Calculated properties

Within transition-state theory with Eckart tunneling on ωB97M-V//ωB97X-D3(BJ), the gas-phase formation of SiHCl2OCHO and HCl from SiHCl3 and HCOOH by protonolysis (remark: this method missed its lab check on rates) is found to have a log10 of the rate constant in cm³ molecule⁻¹ s⁻¹ (100 °C, high-pressure limit) of -24.2, a log10 of the rate constant in cm³ molecule⁻¹ s⁻¹ (200 °C, high-pressure limit) of -22.2, a log10 of the rate constant in cm³ molecule⁻¹ s⁻¹ (300 °C, high-pressure limit) of -20.9 and a log10 of the rate constant in cm³ molecule⁻¹ s⁻¹ (400 °C, high-pressure limit) of -19.9. the gas-phase reaction WOCl4 + SiH3N(CH3)2 → WO(N(CH3)2)Cl3 + SiH3Cl was studied in transition-state theory with Eckart tunneling on ωB97M-V//ωB97X-D3(BJ) (remark: not checked against measurements), where its log10 of the rate constant in cm³ molecule⁻¹ s⁻¹ (100 °C, high-pressure limit) equals -19.1, its log10 of the rate constant in cm³ molecule⁻¹ s⁻¹ (200 °C, high-pressure limit) equals -18.5, its log10 of the rate constant in cm³ molecule⁻¹ s⁻¹ (300 °C, high-pressure limit) equals -18.1 and its log10 of the rate constant in cm³ molecule⁻¹ s⁻¹ (400 °C, high-pressure limit) equals -17.8. Within transition-state theory with Eckart tunneling on ωB97M-V//ωB97X-D3(BJ), the gas-phase reaction Hf(CH3O)(MeCp)2(CH3) + cyclo[NHSiH2NHSiH2] → Hf(NHSiH2NHSiH2CH3)(CH3O)(MeCp)2 (second reactant: a molecular model of a silazane ring of two Si; surface modeled: silicon nitride) (remark: not checked against measurements; a structure keeps a stray imaginary mode) is found to have a log10 of the rate constant in cm³ molecule⁻¹ s⁻¹ (100 °C, high-pressure limit) of -26.2, a log10 of the rate constant in cm³ molecule⁻¹ s⁻¹ (200 °C, high-pressure limit) of -24.3, a log10 of the rate constant in cm³ molecule⁻¹ s⁻¹ (300 °C, high-pressure limit) of -22.9 and a log10 of the rate constant in cm³ molecule⁻¹ s⁻¹ (400 °C, high-pressure limit) of -22.0. the gas-phase reaction HfCpCl3 + Si(NH2)4 → Hf(NH2)CpCl2 + SiCl(NH2)3 (second reactant: a molecular model of an amino group; surface modeled: silicon nitride) was studied in transition-state theory with Eckart tunneling on PW6B95-D3(BJ)//ωB97X-D3(BJ) (remark: not checked against measurements; the pair has a much lower bound form, so the molecule may stay on the site instead; another of the model's groups binds in the highest saddle, which may lie too low; overstated, as the saddle lies below the reactants), where its log10 of the rate constant in cm³ molecule⁻¹ s⁻¹ (100 °C, high-pressure limit) equals -15.0, its log10 of the rate constant in cm³ molecule⁻¹ s⁻¹ (200 °C, high-pressure limit) equals -14.8, its log10 of the rate constant in cm³ molecule⁻¹ s⁻¹ (300 °C, high-pressure limit) equals -15.1 and its log10 of the rate constant in cm³ molecule⁻¹ s⁻¹ (400 °C, high-pressure limit) equals -15.4. Within transition-state theory with Eckart tunneling on PBE0-D3(BJ)//ωB97X-D3(BJ), the gas-phase reaction HfCpCl3 + HOSiH2OSiH2OH → Hf(OSiH2OSiH2OH)CpCl2 + HCl (path: proton relay through the neighboring OH; second reactant: a molecular model of a pair of neighbouring silanols; surface modeled: silica) (remark: not checked against measurements; the direct proton transfer may be lower) is found to have a log10 of the rate constant in cm³ molecule⁻¹ s⁻¹ (100 °C, high-pressure limit) of -17.4, a log10 of the rate constant in cm³ molecule⁻¹ s⁻¹ (200 °C, high-pressure limit) of -17.5, a log10 of the rate constant in cm³ molecule⁻¹ s⁻¹ (300 °C, high-pressure limit) of -17.5 and a log10 of the rate constant in cm³ molecule⁻¹ s⁻¹ (400 °C, high-pressure limit) of -17.5. Within transition-state theory with Eckart tunneling on PW6B95-D3(BJ)//ωB97X-D3(BJ), the homogeneous gas reaction in which Rh(CH2CHCH2)3 and SiH2I2 swap ligands to yield Rh(CH2CHCH2)2I and SiH2ICH2CHCH2 (remark: not checked against measurements) is found to have a log10 of the rate constant in cm³ molecule⁻¹ s⁻¹ (100 °C, high-pressure limit) of -18.9, a log10 of the rate constant in cm³ molecule⁻¹ s⁻¹ (200 °C, high-pressure limit) of -18.4, a log10 of the rate constant in cm³ molecule⁻¹ s⁻¹ (300 °C, high-pressure limit) of -18.0 and a log10 of the rate constant in cm³ molecule⁻¹ s⁻¹ (400 °C, high-pressure limit) of -17.7. Within transition-state theory with Eckart tunneling on PBE0-D3(BJ)//ωB97X-D3(BJ), the gas-phase reaction HfCpCl3 + cyclo[OSiH2OSiH2OSiH2OSiH2] → Hf(OSiH2OSiH2OSiH2OSiH2Cl)CpCl2 (second reactant: a molecular model of a siloxane ring of four Si; surface modeled: silica) (remark: not checked against measurements; part of the path wasn't followed, so the barrier may be higher) is found to have a log10 of the rate constant in cm³ molecule⁻¹ s⁻¹ (100 °C, high-pressure limit) of -25.7, a log10 of the rate constant in cm³ molecule⁻¹ s⁻¹ (200 °C, high-pressure limit) of -23.9, a log10 of the rate constant in cm³ molecule⁻¹ s⁻¹ (300 °C, high-pressure limit) of -22.7 and a log10 of the rate constant in cm³ molecule⁻¹ s⁻¹ (400 °C, high-pressure limit) of -21.8. the gas-phase addition reaction of MoO2Br2 with SiH4 giving Mo(SiH3O)(OH)Br2 was studied in transition-state theory with Eckart tunneling on PBE0-D3(BJ)//ωB97X-D3(BJ) (remark: not checked against measurements; needs a change of spin, so may be far slower; may be far slower at low pressure; a path in another spin may be far faster), where its log10 of the rate constant in cm³ molecule⁻¹ s⁻¹ (100 °C, singlet path, high-pressure limit) equals -34.8, its log10 of the rate constant in cm³ molecule⁻¹ s⁻¹ (200 °C, singlet path, high-pressure limit) equals -30.5, its log10 of the rate constant in cm³ molecule⁻¹ s⁻¹ (300 °C, singlet path, high-pressure limit) equals -27.5 and its log10 of the rate constant in cm³ molecule⁻¹ s⁻¹ (400 °C, singlet path, high-pressure limit) equals -25.4. the homogeneous gas reaction in which NbCl5 and SiH(CH3)3 swap ligands to yield NbHCl4 and SiCl(CH3)3 was studied in transition-state theory with Eckart tunneling on r2SCAN-D4//ωB97X-D3(BJ) (remark: not checked against measurements), where its log10 of the rate constant in cm³ molecule⁻¹ s⁻¹ (100 °C, high-pressure limit) equals -21.8, its log10 of the rate constant in cm³ molecule⁻¹ s⁻¹ (200 °C, high-pressure limit) equals -20.4, its log10 of the rate constant in cm³ molecule⁻¹ s⁻¹ (300 °C, high-pressure limit) equals -19.4 and its log10 of the rate constant in cm³ molecule⁻¹ s⁻¹ (400 °C, high-pressure limit) equals -18.7. Within transition-state theory with Eckart tunneling on PBE0-D3(BJ)//ωB97X-D3(BJ), the gas-phase abstraction pathway from Ga(CH3)3 + H to Ga(CH2)(CH3)2 + H2 is found to have a log10 of the rate constant in cm³ molecule⁻¹ s⁻¹ (100 °C, high-pressure limit) of -12.9, a log10 of the rate constant in cm³ molecule⁻¹ s⁻¹ (200 °C, high-pressure limit) of -12.4, a log10 of the rate constant in cm³ molecule⁻¹ s⁻¹ (300 °C, high-pressure limit) of -12.0 and a log10 of the rate constant in cm³ molecule⁻¹ s⁻¹ (400 °C, high-pressure limit) of -11.7. the gas-phase reaction HfCp2Cl2 + SiH(NH2)3 → HfHCpCl2 + Si(NH2)3(cyclo[CHCHCHCHCH]) (second reactant: a molecular model of a hydride on nitride; surface modeled: silicon nitride) was studied in transition-state theory with Eckart tunneling on r2SCAN-D4//ωB97X-D3(BJ) (remark: not checked against measurements), where its log10 of the rate constant in cm³ molecule⁻¹ s⁻¹ (100 °C, high-pressure limit) equals -38.0, its log10 of the rate constant in cm³ molecule⁻¹ s⁻¹ (200 °C, high-pressure limit) equals -33.4, its log10 of the rate constant in cm³ molecule⁻¹ s⁻¹ (300 °C, high-pressure limit) equals -30.3 and its log10 of the rate constant in cm³ molecule⁻¹ s⁻¹ (400 °C, high-pressure limit) equals -28.1. the gas-phase protolysis Rh(cod)Cp + HCl → Rh(cod)Cl + CpH (cod: 1,5-cyclooctadiene) was studied in transition-state theory with Eckart tunneling on PBE0-D3(BJ)//ωB97X-D3(BJ) (remark: the same calculation in ωB97M-V missed its lab check on rates), where its log10 of the rate constant in cm³ molecule⁻¹ s⁻¹ (100 °C, high-pressure limit) equals -24.1, its log10 of the rate constant in cm³ molecule⁻¹ s⁻¹ (200 °C, high-pressure limit) equals -21.9, its log10 of the rate constant in cm³ molecule⁻¹ s⁻¹ (300 °C, high-pressure limit) equals -20.5 and its log10 of the rate constant in cm³ molecule⁻¹ s⁻¹ (400 °C, high-pressure limit) equals -19.4. Within transition-state theory with Eckart tunneling on ωB97M-V//ωB97X-D3(BJ), the gas-phase addition WO2Cl2 + CH3OH → WO(CH3O)(OH)Cl2 (remark: not checked against measurements; may be far slower at low pressure) is found to have a log10 of the rate constant in cm³ molecule⁻¹ s⁻¹ (100 °C, high-pressure limit) of -19.5, a log10 of the rate constant in cm³ molecule⁻¹ s⁻¹ (200 °C, high-pressure limit) of -18.5, a log10 of the rate constant in cm³ molecule⁻¹ s⁻¹ (300 °C, high-pressure limit) of -17.8 and a log10 of the rate constant in cm³ molecule⁻¹ s⁻¹ (400 °C, high-pressure limit) of -17.3. the gas-phase abstraction pathway from SiBr4 + H to SiBr3 + HBr was studied in transition-state theory with Eckart tunneling on CCSD(T)//ωB97X-D3(BJ) (remark: this method's rates of abstraction were about tenfold off measurements; its basis overbinds saddles with such heavy atoms, so the barrier is probably too low), where its log10 of the rate constant in cm³ molecule⁻¹ s⁻¹ (100 °C, high-pressure limit) equals -16.6, its log10 of the rate constant in cm³ molecule⁻¹ s⁻¹ (200 °C, high-pressure limit) equals -15.1, its log10 of the rate constant in cm³ molecule⁻¹ s⁻¹ (300 °C, high-pressure limit) equals -14.2 and its log10 of the rate constant in cm³ molecule⁻¹ s⁻¹ (400 °C, high-pressure limit) equals -13.5. Within transition-state theory with Eckart tunneling on ωB97M-V//ωB97X-D3(BJ), the gas-phase reaction MoCl5 + cyclo[NHSiH2NHSiH2] → Mo(NHSiH2NHSiH2Cl)Cl4 (second reactant: a molecular model of a silazane ring of two Si; surface modeled: silicon nitride) (remark: not checked against measurements; a structure keeps a stray imaginary mode; overstated, as the saddle lies below the reactants) is found to have a log10 of the rate constant in cm³ molecule⁻¹ s⁻¹ (100 °C, high-pressure limit) of -9.7, a log10 of the rate constant in cm³ molecule⁻¹ s⁻¹ (200 °C, high-pressure limit) of -10.7, a log10 of the rate constant in cm³ molecule⁻¹ s⁻¹ (300 °C, high-pressure limit) of -11.6 and a log10 of the rate constant in cm³ molecule⁻¹ s⁻¹ (400 °C, high-pressure limit) of -12.2. Within transition-state theory with Eckart tunneling on ωB97M-V//ωB97X-D3(BJ), the gas-phase reaction Hf(N(CH3)2)3Cp + cyclo[NHSiH2NHSiH2] → Hf(cyclo[NSiH2NHSiH2])(N(CH3)2)2Cp + HN(CH3)2 (second reactant: a molecular model of a silazane ring of two Si; surface modeled: silicon nitride) (remark: not checked against measurements; a structure keeps a stray imaginary mode) is found to have a log10 of the rate constant in cm³ molecule⁻¹ s⁻¹ (100 °C, high-pressure limit) of -18.2, a log10 of the rate constant in cm³ molecule⁻¹ s⁻¹ (200 °C, high-pressure limit) of -17.8, a log10 of the rate constant in cm³ molecule⁻¹ s⁻¹ (300 °C, high-pressure limit) of -17.6 and a log10 of the rate constant in cm³ molecule⁻¹ s⁻¹ (400 °C, high-pressure limit) of -17.4. Within transition-state theory with Eckart tunneling on ωB97M-V//ωB97X-D3(BJ), the gas-phase reaction MoOF4 + Si(NH2)(OSiH3)3 → Mo(OSi(OSiH3)3)(NH2)F4 (second reactant: a molecular model of an amino group on oxide; surface modeled: silicon oxynitride) (remark: not checked against measurements) is found to have a log10 of the rate constant in cm³ molecule⁻¹ s⁻¹ (100 °C, high-pressure limit) of -29.5, a log10 of the rate constant in cm³ molecule⁻¹ s⁻¹ (200 °C, high-pressure limit) of -26.8, a log10 of the rate constant in cm³ molecule⁻¹ s⁻¹ (300 °C, high-pressure limit) of -25.0 and a log10 of the rate constant in cm³ molecule⁻¹ s⁻¹ (400 °C, high-pressure limit) of -23.7. the gas-phase ligand exchange NbF5 + SiH2Cl2 → NbClF4 + SiH2ClF was studied in transition-state theory with Eckart tunneling on ωB97M-V//ωB97X-D3(BJ) (remark: not checked against measurements), where its log10 of the rate constant in cm³ molecule⁻¹ s⁻¹ (100 °C, high-pressure limit) equals -20.5, its log10 of the rate constant in cm³ molecule⁻¹ s⁻¹ (200 °C, high-pressure limit) equals -19.2, its log10 of the rate constant in cm³ molecule⁻¹ s⁻¹ (300 °C, high-pressure limit) equals -18.4 and its log10 of the rate constant in cm³ molecule⁻¹ s⁻¹ (400 °C, high-pressure limit) equals -17.7. Within transition-state theory with Eckart tunneling on PBE0-D3(BJ)//ωB97X-D3(BJ), the homogeneous gas reaction in which TiBr4 and Al(CH3)3 swap ligands to yield Ti(CH3)Br3 and Al(CH3)2Br (remark: not checked against measurements; overstated, as the saddle lies below the reactants) is found to have a log10 of the rate constant in cm³ molecule⁻¹ s⁻¹ (100 °C, high-pressure limit) of -13.9, a log10 of the rate constant in cm³ molecule⁻¹ s⁻¹ (200 °C, high-pressure limit) of -14.1, a log10 of the rate constant in cm³ molecule⁻¹ s⁻¹ (300 °C, high-pressure limit) of -14.1 and a log10 of the rate constant in cm³ molecule⁻¹ s⁻¹ (400 °C, high-pressure limit) of -14.1. Within transition-state theory with Eckart tunneling on PBE0-D3(BJ)//ωB97X-D3(BJ), the gas-phase reaction of Ta((CH3)3CN)(N(CH3)2)3 with CH3OH to form the addition product Ta((CH3)3CNH)(N(CH3)2)3(CH3O) (remark: not checked against measurements; may be far slower at low pressure) is found to have a log10 of the rate constant in cm³ molecule⁻¹ s⁻¹ (100 °C, high-pressure limit) of -15.2, a log10 of the rate constant in cm³ molecule⁻¹ s⁻¹ (200 °C, high-pressure limit) of -15.1, a log10 of the rate constant in cm³ molecule⁻¹ s⁻¹ (300 °C, high-pressure limit) of -14.9 and a log10 of the rate constant in cm³ molecule⁻¹ s⁻¹ (400 °C, high-pressure limit) of -14.8. Within transition-state theory with Eckart tunneling on PW6B95-D3(BJ)//ωB97X-D3(BJ), the gas-phase protolysis SiH(CH3)3 + CH3OH → SiH(CH3)2(OCH3) + CH4 (remark: the same calculation in ωB97M-V missed its lab check on rates) is found to have a log10 of the rate constant in cm³ molecule⁻¹ s⁻¹ (100 °C, high-pressure limit) of -38.3, a log10 of the rate constant in cm³ molecule⁻¹ s⁻¹ (200 °C, high-pressure limit) of -33.2, a log10 of the rate constant in cm³ molecule⁻¹ s⁻¹ (300 °C, high-pressure limit) of -29.9 and a log10 of the rate constant in cm³ molecule⁻¹ s⁻¹ (400 °C, high-pressure limit) of -27.5. Within transition-state theory with Eckart tunneling on PBE0-D3(BJ)//ωB97X-D3(BJ), the gas-phase addition reaction of MoO2Br2 with CH3OH giving MoO(CH3O)(OH)Br2 (remark: not checked against measurements; may be far slower at low pressure) is found to have a log10 of the rate constant in cm³ molecule⁻¹ s⁻¹ (100 °C, high-pressure limit) of -22.7, a log10 of the rate constant in cm³ molecule⁻¹ s⁻¹ (200 °C, high-pressure limit) of -21.1, a log10 of the rate constant in cm³ molecule⁻¹ s⁻¹ (300 °C, high-pressure limit) of -20.0 and a log10 of the rate constant in cm³ molecule⁻¹ s⁻¹ (400 °C, high-pressure limit) of -19.1. the gas-phase silylation reaction TiBr4 + Si2Cl6 → Ti(SiCl3)Br3 + SiBrCl3 was studied in transition-state theory with Eckart tunneling on ωB97M-V//ωB97X-D3(BJ) (remark: not checked against measurements), where its log10 of the rate constant in cm³ molecule⁻¹ s⁻¹ (100 °C, high-pressure limit) equals -47.4, its log10 of the rate constant in cm³ molecule⁻¹ s⁻¹ (200 °C, high-pressure limit) equals -40.7, its log10 of the rate constant in cm³ molecule⁻¹ s⁻¹ (300 °C, high-pressure limit) equals -36.2 and its log10 of the rate constant in cm³ molecule⁻¹ s⁻¹ (400 °C, high-pressure limit) equals -33.1. Within transition-state theory with Eckart tunneling on PW6B95-D3(BJ)//ωB97X-D3(BJ), the abstraction reaction MoCl4 + CH3 → MoCl3 + CH3Cl in the gas phase (remark: not checked against measurements) is found to have a log10 of the rate constant in cm³ molecule⁻¹ s⁻¹ (100 °C, high-pressure limit) of -16.2, a log10 of the rate constant in cm³ molecule⁻¹ s⁻¹ (200 °C, high-pressure limit) of -15.4, a log10 of the rate constant in cm³ molecule⁻¹ s⁻¹ (300 °C, high-pressure limit) of -14.8 and a log10 of the rate constant in cm³ molecule⁻¹ s⁻¹ (400 °C, high-pressure limit) of -14.4. Within transition-state theory with Eckart tunneling on PW6B95-D3(BJ)//ωB97X-D3(BJ), the gas-phase silylation reaction Ga(C2H5)3 + Si2H6 → Ga(C2H5)2(SiH3) + SiH3CH2CH3 (remark: not checked against measurements) is found to have a log10 of the rate constant in cm³ molecule⁻¹ s⁻¹ (100 °C, high-pressure limit) of -32.0, a log10 of the rate constant in cm³ molecule⁻¹ s⁻¹ (200 °C, high-pressure limit) of -28.5, a log10 of the rate constant in cm³ molecule⁻¹ s⁻¹ (300 °C, high-pressure limit) of -26.1 and a log10 of the rate constant in cm³ molecule⁻¹ s⁻¹ (400 °C, high-pressure limit) of -24.5. the gas-phase insertion reaction of SiCl2 with WF6 giving W(SiCl2F)F5 was studied in transition-state theory with Eckart tunneling on CCSD(T)//ωB97X-D3(BJ) (remark: the same calculation in ωB97M-V missed its lab check on rates; may be far slower at low pressure; its basis overbinds saddles with such heavy atoms, so the barrier is probably too low), where its log10 of the rate constant in cm³ molecule⁻¹ s⁻¹ (100 °C, high-pressure limit) equals -21.2, its log10 of the rate constant in cm³ molecule⁻¹ s⁻¹ (200 °C, high-pressure limit) equals -19.7, its log10 of the rate constant in cm³ molecule⁻¹ s⁻¹ (300 °C, high-pressure limit) equals -18.8 and its log10 of the rate constant in cm³ molecule⁻¹ s⁻¹ (400 °C, high-pressure limit) equals -18.1. Within transition-state theory with Eckart tunneling on PW6B95-D3(BJ)//ωB97X-D3(BJ), the gas-phase reaction Si(CH3)3(NHSi(CH3)3) + SiCl(OSiH3)3 → SiCl(CH3)3 + Si(CH3)3(NHSi(OSiH3)3) (second reactant: a molecular model of a chloride; surface modeled: silica) (remark: not checked against measurements; part of the path wasn't followed, so the barrier may be higher) is found to have a log10 of the rate constant in cm³ molecule⁻¹ s⁻¹ (100 °C, high-pressure limit) of -28.8, a log10 of the rate constant in cm³ molecule⁻¹ s⁻¹ (200 °C, high-pressure limit) of -26.7, a log10 of the rate constant in cm³ molecule⁻¹ s⁻¹ (300 °C, high-pressure limit) of -25.4 and a log10 of the rate constant in cm³ molecule⁻¹ s⁻¹ (400 °C, high-pressure limit) of -24.3. Within transition-state theory with Eckart tunneling on CCSD(T)//ωB97X-D3(BJ), the gas-phase protolysis Al(CH3)2Cl + HCl → Al(CH3)Cl2 + CH4 (remark: the same calculation in ωB97M-V missed its lab check on rates) is found to have a log10 of the rate constant in cm³ molecule⁻¹ s⁻¹ (100 °C, high-pressure limit) of -15.3, a log10 of the rate constant in cm³ molecule⁻¹ s⁻¹ (200 °C, high-pressure limit) of -14.9, a log10 of the rate constant in cm³ molecule⁻¹ s⁻¹ (300 °C, high-pressure limit) of -14.5 and a log10 of the rate constant in cm³ molecule⁻¹ s⁻¹ (400 °C, high-pressure limit) of -14.2. Within transition-state theory with Eckart tunneling on r2SCAN-D4//ωB97X-D3(BJ), the gas-phase protolysis SiHCl3 + HI → SiHCl2I + HCl (remark: the same calculation in ωB97M-V missed its lab check on rates) is found to have a log10 of the rate constant in cm³ molecule⁻¹ s⁻¹ (100 °C, high-pressure limit) of -33.9, a log10 of the rate constant in cm³ molecule⁻¹ s⁻¹ (200 °C, high-pressure limit) of -29.4, a log10 of the rate constant in cm³ molecule⁻¹ s⁻¹ (300 °C, high-pressure limit) of -26.5 and a log10 of the rate constant in cm³ molecule⁻¹ s⁻¹ (400 °C, high-pressure limit) of -24.4. the gas-phase oxidative addition Ru(chd)(CO)2 + HCl → RuH(chd)Cl(CO)2 (chd: 1,3-cyclohexadiene) was studied in transition-state theory with Eckart tunneling on PW6B95-D3(BJ)//ωB97X-D3(BJ) (remark: the same calculation in ωB97M-V missed its lab check on rates; part of the path wasn't followed, so the barrier may be higher; a lower saddle may exist; overstated, as the saddle lies below the reactants; may be far slower at low pressure), where its log10 of the rate constant in cm³ molecule⁻¹ s⁻¹ (100 °C, high-pressure limit) equals -11.8, its log10 of the rate constant in cm³ molecule⁻¹ s⁻¹ (200 °C, high-pressure limit) equals -12.2, its log10 of the rate constant in cm³ molecule⁻¹ s⁻¹ (300 °C, high-pressure limit) equals -12.4 and its log10 of the rate constant in cm³ molecule⁻¹ s⁻¹ (400 °C, high-pressure limit) equals -12.5. Within transition-state theory with Eckart tunneling on ωB97M-V//ωB97X-D3(BJ), the gas-phase silylation WH2Cp2 + SiH4 → WH2(SiH3)Cp + CpH (remark: not checked against measurements; in ωB97M-V at 300 °C it's limited by the products' separation, so only an upper bound; a ground state's spin is unsure; needs a change of spin, so may be far slower; strong spin-orbit coupling is left out) is found to have a log10 of the rate constant in cm³ molecule⁻¹ s⁻¹ (100 °C, singlet path, high-pressure limit) of -47.1, a log10 of the rate constant in cm³ molecule⁻¹ s⁻¹ (200 °C, singlet path, high-pressure limit) of -38.2, a log10 of the rate constant in cm³ molecule⁻¹ s⁻¹ (300 °C, singlet path, high-pressure limit) of -32.3 and a log10 of the rate constant in cm³ molecule⁻¹ s⁻¹ (400 °C, singlet path, high-pressure limit) of -28.4. Within transition-state theory with Eckart tunneling on PBE0-D3(BJ)//ωB97X-D3(BJ), the gas-phase reaction HF + Si(OSiH3)3 → H + SiF(OSiH3)3 (second reactant: a molecular model of an E′ centre, which is a threefold Si with an unpaired electron; surface modeled: silica) (remark: not checked against measurements) is found to have a log10 of the rate constant in cm³ molecule⁻¹ s⁻¹ (100 °C, high-pressure limit) of -21.4, a log10 of the rate constant in cm³ molecule⁻¹ s⁻¹ (200 °C, high-pressure limit) of -19.7, a log10 of the rate constant in cm³ molecule⁻¹ s⁻¹ (300 °C, high-pressure limit) of -18.6 and a log10 of the rate constant in cm³ molecule⁻¹ s⁻¹ (400 °C, high-pressure limit) of -17.8.